Crystal  Method  Remark  Migration barrier of the pair of substitutional Zn and a vacancy on Ru sites [eV]
Zn diffusion in the Ru bulk  r2SCAN  this method missed its lab check  2.16